compound	symmetry	system	method	E_strained − E_unstrained [meV per atom]	uniaxial stress (+ tensile, − compressive) [GPa]
orthorhombic B2S3	Cmc21	+1% uniaxial strain along [100], other dimensions held	GGA-PBEsol	0.731	1.665